{"compound": "cleavage of oxygen from surface-bound HCHO, with CH₂ and O both staying adsorbed, on Al₃Ti(110) terminated by aluminum", "method": "rev-vdW-DF2", "C-O distance in the transition state (breaking bond) [Å]": 1.78, "magnitude of the transition state's imaginary frequency (rigid slab) [cm-1]": 526, "net Bader charge on the adsorbate in the transition state [e]": -1.82, "zero-point correction to the forward barrier [eV]": -0.08}
{"compound": "bare monoclinic WO3(001)", "system": "ordered monolayer of the phosphonic acid C12H27O3P (R-PO(OH)2 → RPO3H* + H*, R = dodecyl, H* on a surface anion), 3.69 molecules per nm², 2 per cell", "method": "rev-vdW-DF2", "remark": "protons moved, so the layer isn't quite the equation's product", "number of gauche bonds in the tails [per cell]": 0, "mean number of bonds to the surface [per molecule]": 1, "mean bond length from the molecule's O to the surface's W [Å]": 2.17}
{"compound": "clean (110) surface of tungsten", "system": "reaction MoO2Cl2 → MoOCl2* + O* at a full inhibitor layer of butanethiol (bound by BuSH → C4H9* + S* + ½ H2; 2.7 per nm²), supercell area of 1.48 nm²", "method": "r²SCAN+rVV10", "remark": "not checked against measurements; the inhibitors move aside, over an unknown barrier", "reaction energy (from the separated reactants to the adsorbed products) [eV]": -3.28}
{"compound": "Hf₀.₅Zr₀.₅O₂:Al,Gd (P21/c monoclinic), Al on 6.25% and Gd on 6.25% of cation sites, compensating vacancies on 3.12% of O sites", "system": "stress-free, Hf₁₄Zr₁₄Al₂Gd₂O₆₂ SQS supercell, one configuration", "method": "r2SCAN", "remark": "not checked against measurements; a more distorted form of the stress-free monoclinic phase is lower", "shortest edge of the pseudocubic cell [Å]": 5.177, "middle edge of the pseudocubic cell [Å]": 5.179, "longest edge of the pseudocubic cell [Å]": 5.321}
{"compound": "gas-phase ion-pair formation e⁻ + GaH2Me → GaH2⁺ + CH3⁻ + e⁻", "method": "ωB97M-V//ωB97X-D3(BJ)", "remark": "not checked against measurements", "thermochemical threshold energy at 0 K [eV]": 10.13}
{"compound": "bare W(110) vs. amorphous Si₃N₄, NH₂ and NH densities 4.3 and 4.3 nm⁻²", "system": "initial uptake of MoCl5 after the inhibitor benzotriazole (100 Pa; a full layer wherever it stays), under 10 Pa of precursor", "method": "transition-state theory on optB88-vdW//r²SCAN+rVV10 (no better than guessing on published processes)", "remark": "r2SCAN+rVV10 missed its lab check on sticking probabilities; first steps on ideal surfaces, not a film's selectivity; one patch of a glass that a learned potential made; the limits are for a further step that takes 1 s or no time; the slab has a lower form; this approach missed its lab check on selectivity; uptake on Si3N4 is rough; uptake on W(110) may be too high", "lower limit of log10 of the uptake rate on W(110) over that on Si3N4 (250 °C)": 9.8, "lower limit of log10 of the uptake rate on W(110) over that on Si3N4 (400 °C)": 8.9, "lower limit of log10 of the uptake rate on W(110) over that on Si3N4 (550 °C)": 8.4, "upper limit of log10 of the uptake rate on W(110) over that on Si3N4 (250 °C)": 22.8, "upper limit of log10 of the uptake rate on W(110) over that on Si3N4 (400 °C)": 19.0, "upper limit of log10 of the uptake rate on W(110) over that on Si3N4 (550 °C)": 16.6}
{"compound": "monoclinic (P21/c) Hf0.5Zr0.5O2 with Nb on 12.5% of the cation sites and N on 6.25% of the anion sites", "system": "stress-free, one quasi-random Hf14Zr14Nb4O60N4 cell", "method": "HSE06", "remark": "not checked against measurements", "mean optical permittivity": 4.77}
{"compound": "amorphous SiO₂ with 4.1 Si-CH₃ groups/nm²", "system": "Cl atom (bonded to Si of the surface) of reacted atomic Cl (bonded to the surface, from which CH3 came loose), areal coverage of 0.69 per square nanometer", "method": "HSE06 ΔSCF on r²SCAN+rVV10 geometries", "remark": "not checked against measurements; one small patch, and a learned potential made the glass; other products may be lower", "core-level Cl 2p3/2 binding-energy shift (relative to Cl bonded to H in gaseous HCl) [eV]": -2.44}
{"compound": "CuS2", "space_group": "Pnnm", "system": "r2SCAN structure, axes c < a < b", "method": "PBEsol", "ballistic conductance per area (across the (001) plane) [×10¹⁵ S/m²]": 0.589, "ballistic conductance per area (across the (100) plane) [×10¹⁵ S/m²]": 0.710, "ballistic conductance per area (across the (010) plane) [×10¹⁵ S/m²]": 0.492, "ballistic conductance per area (across the (110) plane) [×10¹⁵ S/m²]": 0.665, "ballistic conductance per area (across the (101) plane) [×10¹⁵ S/m²]": 0.618, "ballistic conductance per area (across the (011) plane) [×10¹⁵ S/m²]": 0.589}
{"compound": "Au on Te's site in free-standing monolayer 2H-MoTe2", "method": "r²SCAN+rVV10", "remark": "such values missed their lab check", "transition level above valence band (+1/0) [eV]": 0.29, "transition level below conduction band (+1/0) [eV]": 0.88, "transition level relative to the vacuum level (+1/0) [eV]": -4.78, "transition level above valence band (0/-1) [eV]": 0.92, "transition level below conduction band (0/-1) [eV]": 0.25, "transition level relative to the vacuum level (0/-1) [eV]": -4.16}
{"compound": "am-Al₂O₃ with a surface OH concentration of 7.2 per nm²", "system": "C atom (in a molecule with no bond to the surface; bonded to H, N and C; one of 2 alike) of intact adsorbed pyrrole, areal coverage of 0.90 per square nanometer", "method": "r²SCAN+rVV10", "remark": "one small patch, and a learned potential made the glass; the surface is metastable, as it has a lower form; a bond of the surface opens", "bond length C-H [Å]": 1.08, "bond length C-N [Å]": 1.37, "bond length C-C [Å]": 1.38, "height above the adsorbate-free surface's top heavy atom [Å]": 0.4}
{"compound": "gas-phase dissociation HfCpCl⁺ → HfCp + Cl⁺", "method": "ωB97M-V//ωB97X-D3(BJ)", "remark": "not checked against measurements", "dissociation energy at 0 K [eV]": 11.92}
{"compound": "Re(0001) whose terrace holds 8.6 F atoms per nm²", "system": "etch step *ReF3 + *F → ReF4(g) (the Re is an adatom, and takes F from the terrace), cell area 1.05 nm²", "method": "r²SCAN+rVV10", "zero-point correction to the activation barrier [eV]": -0.02}
{"compound": "isolated V⁰–Sr⁰ atom pair", "system": "head-on impact, CM-frame energies, lowest electronic state obtained", "method": "scalar-relativistic ωB97M-V", "remark": "not checked against measurements", "distance of closest approach (at 1000 eV) [Å]": 0.571, "distance of closest approach (at 3000 eV) [Å]": 0.3924}
{"compound": "amorphous indium gallium zinc oxide with an atomic ratio of In:Ga:Zn = 3:1:2", "system": "O atom (bonded to 1 In, 2 Ga and 1 Zn; 3.16 Å from the defect) at an O vacancy holding one H (charge +1; as H on metal; the missing O was bonded to 2 In and 1 Ga; nearest metals In at 2.0 Å, In at 2.4 Å, Ga at 2.4 Å, Ga at 3.2 Å and Zn at 3.5 Å)", "method": "LAK on r²SCAN geometries", "remark": "such values missed their lab check; a learned potential made the glass", "quadrupole coupling C_Q of ¹⁷O [MHz]": -2.53}
{"compound": "amorphous In-Ga-Zn oxide (In:Ga:Zn = 2:1:2)", "system": "O atom (bonded to 1 In, 1 Ga and 2 Zn at 1.85 to 2.20 Å), defect-free, quenched sample 4", "method": "HSE06 on r²SCAN geometries", "remark": "such values missed their lab check; a learned potential made the glass", "quadrupole coupling C_Q of ¹⁷O [MHz]": -2.45}
{"compound": "unsupported 8-cation-layer Hf₀.₅Zr₀.₅O₂ (110) slab cleaved from the monoclinic P21/c phase", "system": "interleaved Hf and Zr planes, both faces modified with 3 NH-for-O replacement(s) each per 38 Å² cell", "method": "r²SCAN+rVV10", "remark": "not checked against measurements; sensitive to the arrangement of H; the k-mesh can miss a band edge", "ionisation energy (mean of both faces) [eV]": 5.08, "electron affinity (mean of both faces) [eV]": 1.38, "computed band gap (counting any surface states) [eV]": 3.7}
{"compound": "amorphous oxide of In and Zn in the atomic ratio 2:1", "system": "O atom (bonded to 4 In; 3.84 Å from the defect) at an O vacancy (charge 0; the missing O was bonded to 2 In and 2 Zn; nearest metals In at 1.7 Å, Zn at 2.2 Å, In at 2.4 Å, Zn at 2.6 Å and Zn at 3.3 Å)", "method": "r2SCAN", "remark": "such values missed their lab check; a learned potential made the glass", "quadrupole coupling C_Q of ¹⁷O [MHz]": -1.23, "field-gradient asymmetry η": 0.68}
{"compound": "zinc-blende GeSi", "system": "substitutional In impurity at the Si site (In_Si)", "method": "r²SCAN with HSE06 band edges", "remark": "this method missed its lab check", "transition level above valence band (0/-1) [eV]": 0.15, "transition level below conduction band (0/-1) [eV]": 0.94}
{"compound": "an isolated pair of neutral Na and Ga atoms", "system": "lowest electronic state found", "method": "scalar-relativistic r²SCAN", "energy of the next electron configuration found above the lowest (0.5 Å apart) [eV]": 0.30, "energy of the next electron configuration found above the lowest (0.7 Å apart) [eV]": 0.13, "energy of the next electron configuration found above the lowest (1.1 Å apart) [eV]": 0.94, "energy of the next electron configuration found above the lowest (1.2 Å apart) [eV]": 0.87, "energy of the next electron configuration found above the lowest (1.3 Å apart) [eV]": 0.80, "energy of the next electron configuration found above the lowest (1.4 Å apart) [eV]": 0.72}
{"compound": "tetragonal Hf₀.₅Zr₀.₅O₂ (P42/nmc) whose cation sites are 3.12% La and 3.12% Ga and whose O sites are 1.56% vacant for charge compensation", "system": "stress-free, Hf₁₅Zr₁₅LaGaO₆₃ SQS supercell, one configuration", "method": "r²SCAN+rVV10", "remark": "this method missed its lab check; the cell is held, and may deform if free; linear only in small fields", "mean static permittivity (at fixed strain)": 49.9, "lowest principal static permittivity (at fixed strain)": 20.9, "middle principal static permittivity (at fixed strain)": 55.4, "highest principal static permittivity (at fixed strain)": 73.5}
{"compound": "S-phase Al₂CuMg", "system": "r2SCAN-relaxed structure, a < c < b", "method": "PBEsol + Boltzmann transport with a constant mean free path", "remark": "the same calculation in r2SCAN missed its lab check", "apparent carrier density from the size of the mean Hall coefficient at 295 K [×10²² cm⁻³]": 2.10, "Hall mobility at 295 K per nm of mean free path [cm²/(V s)]": 2.46}
{"compound": "amorphous indium gallium zinc oxide with an atomic ratio of In:Ga:Zn = 1:3:6", "system": "Zn atom (bonded to 4 O; 3.49 Å from the defect) at interstitial H (charge -1; as H on metal; nearest metals Zn at 1.6 Å, Zn at 1.6 Å, In at 2.7 Å, Zn at 3.1 Å and Zn at 3.2 Å)", "method": "r2SCAN", "remark": "not checked against measurements; a learned potential made the glass; usually not the lowest form at this charge; includes a lasting rearrangement of the glass; without the cell's charged background, about 0.2 eV higher per unit of positive charge; with the core hole its sign may differ", "initial-state Zn 1s binding-energy shift (relative to its element's mean in the defect-free film) [eV]": -0.14, "initial-state Zn 1s binding-energy shift (relative to the same atom without the defect) [eV]": -0.01}
{"compound": "baddeleyite-type hafnia", "system": "Zr–vacancy complex (Zr_Hf–v_O), O site with 4 Hf ligands, mean bond length 2.20 Å, net spin moment 0 μB when the charge is 0 and 1 μB when it is -1", "method": "DD-r²SCAN", "remark": "such barriers missed their lab check, and real ones can be far lower", "Marcus capture barrier (electron capture at charge 0) [eV]": 0.01}